Computed values

N₃TiVZr (P312, trigonal) was studied in GGA-PBEsol, where its magnetization M equals 0.22 μ_B/atom.

CFe₃Pd (Pm3̄m, cubic) was studied in rVV10, where its formation enthalpy equals 0.11 eV/atom.